DFT results

## amorphous InGaZnO4 of low density (5.53 g/cm³), O atom (bonded to 1 In, 1 Ga and 1 Zn; 2.44 Å from the defect) at interstitial H (charge -1; as a hydroxyl; nearest metals In at 2.5 Å, In at 2.7 Å, Zn at 2.7 Å, In at 2.7 Å and In at 2.9 Å)
HSE06 on r²SCAN geometries results
remark: such values missed their lab check; a learned potential made the glass; metals trap two of the electrons, and in HSE06 such forms are almost never as stable as charge +1; includes a lasting rearrangement of the glass
¹⁷O quadrupole coupling constant (C_Q): -5.38 MHz